Simulation summary

crystal, space group, case, method, remark, result
rocksalt YAs, "Fm-3m, No. 225", -0.75% [001] uniaxial strain, CHGNet 0.3.0 (machine-learned potential), -, "energy relative to the unstrained cell 0.402 meV/atom; uniaxial stress, positive in tension -0.661 GPa"
monoclinic In6AlPAs6, "Cm, No. 8", (010)-plane biaxial strain: +1%, r2SCAN meta-GGA, -, "energy relative to the unstrained cell 2.081 meV/atom; mean in-plane stress, positive in tension 1.225 GPa"
rhombohedral Mg3Zn2O5, "R-3m, No. 166", (0001)-plane biaxial strain: -4.5%, rigid-ion Morse (force field), -, "energy relative to the unstrained cell 48.37 meV/atom; mean in-plane stress, positive in tension -19.92 GPa"
orthorhombic CdInAlO4, "Imma, No. 74", shear strain of +2.25% between the [001] and [100] directions, SevenNet-l3i5 (machine-learned potential), -, energy relative to the unstrained cell 1.516 meV/atom; shear stress 1.718 GPa
C, -, "nanosheet, isotropic in-plane strain of +0.8%", AM05, -, "energy relative to the unstrained cell 4.306 meV/atom; mean in-plane stress, positive in tension 3.117 N/m"
orthorhombic AgNbO3, "Cmcm, No. 63", -1% [001] uniaxial strain, DFT (PBEsol), -, "energy relative to the unstrained cell 1.253 meV/atom; uniaxial stress, positive in tension -3.023 GPa"
Ga6P5As, P3m1, "+2% biaxial strain in the (0001) plane, other dimensions held", revPBE, -, "energy relative to the unstrained cell 9.009 meV/atom; mean in-plane stress, positive in tension 3.114 GPa"
KFe2BiAs, I4mm, +2.25% biaxial strain in the (100) plane, DFT (PBEsol), doubtful, energy relative to the unstrained cell -2.020 meV/atom
monoclinic WMo3, "P2/m, No. 10", -1.2% [001] uniaxial strain, SevenNet-l3i5 (machine-learned potential), -, "energy relative to the unstrained cell 1.159 meV/atom; uniaxial stress, positive in tension -1.907 GPa"
orthorhombic Pb2HfSnO6, "Pmm2, No. 25", "+2% (010) biaxial strain, out-of-plane dimension fixed", PET-OMat-S (machine-learned potential), -, "energy relative to the unstrained cell 9.997 meV/atom; mean in-plane stress, positive in tension 5.207 GPa"
monoclinic YSc4InN6, "Cm, No. 8", "-4.5% uniaxial deformation along [010], cell otherwise fixed", DFT (PBEsol), doubtful: two programs disagree under PBEsol, energy relative to the unstrained cell 33.12 meV/atom
orthorhombic In4N3As, "Amm2, No. 38", "+2% (010) biaxial strain, out-of-plane dimension fixed", PET-OMAD-S (machine-learned potential), -, "energy relative to the unstrained cell 9.408 meV/atom; mean in-plane stress, positive in tension 3.944 GPa"
monoclinic Sc2GaAlO6, "Cm, No. 8", "+3.6% (100) biaxial strain, out-of-plane dimension fixed", DFT (PBEsol), -, "energy relative to the unstrained cell 26.06 meV/atom; mean in-plane stress, positive in tension 10.19 GPa"
trigonal Sn4Ge9Si3, "P3m1, No. 156", +3% [0001] uniaxial strain, GFN1-xTB (tight binding), -, "energy relative to the unstrained cell 6.341 meV/atom; uniaxial stress, positive in tension 2.351 GPa"
rhombohedral LiAsF6, "R-3, No. 148", -2% [11-20] uniaxial strain, DFT-LDA, -, "energy relative to the unstrained cell 0.770 meV/atom; uniaxial stress, positive in tension -1.203 GPa"
Cs2SnI6 double perovskite, -, "+2% uniaxial deformation along [001], cell otherwise fixed", PBE+D3(BJ), -, "energy relative to the unstrained cell 0.736 meV/atom; uniaxial stress, positive in tension 0.277 GPa"
trigonal TiS2, "P-3m1, No. 164", (0001)-plane biaxial strain: +2.4%, PBE+D2, -, "energy relative to the unstrained cell 11.29 meV/atom; mean in-plane stress, positive in tension 3.853 GPa"
monoclinic BaSrTi2O6, "Cm, No. 8", +1% [100] uniaxial strain, rigid-ion Morse (force field), doubtful, "energy relative to the unstrained cell 0.947 meV/atom; uniaxial stress, positive in tension 2.386 GPa"
δ-TiN, -, (001)-plane biaxial strain: -0.75%, GFN1-xTB (tight binding), -, "energy relative to the unstrained cell 1.022 meV/atom; mean in-plane stress, positive in tension -2.993 GPa"
alpha-Si3N4, P31c, -0.8% uniaxial strain along [0001], PET-OMAD-S+D3(BJ) (machine-learned potential), -, "energy relative to the unstrained cell 0.806 meV/atom; uniaxial stress, positive in tension -3.055 GPa"
Ga2AlSb3, Imm2, -2% uniaxial strain along [100], PET-OMat-S (machine-learned potential), -, "energy relative to the unstrained cell 3.064 meV/atom; uniaxial stress, positive in tension -1.624 GPa"
tetragonal Sr6PbSnO2, "P4/mmm, No. 123", "+2% uniaxial deformation along [100], cell otherwise fixed", DFT-LDA, -, "energy relative to the unstrained cell 3.040 meV/atom; uniaxial stress, positive in tension 1.951 GPa"
rutile (TiO2), -, (100)-plane biaxial strain: +1.5%, rigid-ion Morse (force field), -, "energy relative to the unstrained cell 5.879 meV/atom; mean in-plane stress, positive in tension 5.907 GPa"
Mg2Cu, Fddd, -1% uniaxial strain along [010], EAM (force field), doubtful: it relaxed to a cell whose proportions differ from the given one's by over 8%, "energy relative to the unstrained cell 0.328 meV/atom; uniaxial stress, positive in tension -0.541 GPa"
rhombohedral PbSiC2, "R3m, No. 160", (0001)-plane biaxial strain: -2%, CHGNet 0.3.0+D3(BJ) (machine-learned potential), -, "energy relative to the unstrained cell 8.338 meV/atom; mean in-plane stress, positive in tension -5.654 GPa"
AlBN2, P3m1, "+4.5% biaxial strain in the (0001) plane, other dimensions held", PW91, -, "energy relative to the unstrained cell 54.86 meV/atom; mean in-plane stress, positive in tension 21.04 GPa"
CoCO3, R-3c, +3% uniaxial strain along [0001], CHGNet 0.3.0 (machine-learned potential), -, "energy relative to the unstrained cell 0.905 meV/atom; uniaxial stress, positive in tension 1.317 GPa"
orthorhombic InGa3P3Sb, "Pmm2, No. 25", -2.4% [100] uniaxial strain, PET-OMat-S (machine-learned potential), -, "energy relative to the unstrained cell 3.288 meV/atom; uniaxial stress, positive in tension -1.812 GPa"
FePTe3, -, "sheet, +1% uniaxial strain in its plane, at right angles to a shortest lattice vector", DFT-LDA, -, "energy relative to the unstrained cell 0.786 meV/atom; uniaxial stress, positive in tension 0.670 N/m; density of states within about 0.2 eV of the Fermi level 0.479 states/eV per atom"
orthorhombic Ta2O5, "Cmmm, No. 65", (100)-plane biaxial strain: +1%, PET-MAD-S 1.6 (machine-learned potential), -, "energy relative to the unstrained cell 4.072 meV/atom; mean in-plane stress, positive in tension 4.646 GPa"
trigonal CdZnTe2, "P3m1, No. 156", +1.5% [11-20] uniaxial strain, PET-MAD-S 1.6 (machine-learned potential), -, "energy relative to the unstrained cell 0.899 meV/atom; uniaxial stress, positive in tension 0.630 GPa"
t-HfO2, -, +0.8% [100] uniaxial strain, r2SCAN meta-GGA, -, "energy relative to the unstrained cell 0.523 meV/atom; uniaxial stress, positive in tension 1.890 GPa"